First-principles data

α-alane (AlH3), (10-10) plane strained biaxially by -1% | r2SCAN meta-GGA | energy relative to the unstrained cell 0.757 meV/atom | mean in-plane stress, positive in tension -1.295 GPa
bulk Janus 2H-MoSSe, (0001) in-plane biaxial strain of +2%, no out-of-plane cell relaxation | PET-MAD-S 1.6+D3(BJ) (machine-learned potential) | energy relative to the unstrained cell 10.28 meV/atom | mean in-plane stress, positive in tension 4.043 GPa
rock-salt CaS [Fm-3m], +0.8% biaxial strain in the (111) plane | DFT-LDA | energy relative to the unstrained cell 1.077 meV/atom | mean in-plane stress, positive in tension 0.974 GPa
wurtzite ZnO [P6_3mc], (0001) plane strained biaxially by -0.8% | PET-MAD-S 1.6 (machine-learned potential) | energy relative to the unstrained cell 1.062 meV/atom | mean in-plane stress, positive in tension -1.813 GPa